| formula | symmetry | method | signed inversion gap at the r2SCAN level (positive if normal, negative if inverted) [eV] |
|---|---|---|---|
| cubic BiNa2Rb | Fm-3m | r²SCAN with spin-orbit coupling | 0.10 |